Q: What does r²SCAN give for CsKOsO₄ (I-4)?
A: The volume is 25.7 Å³/atom.

Task: estimate the GGA-PBEsol result for MgZr2Sn (P4/mmm).
Answer: volume 21.1 Å³/atom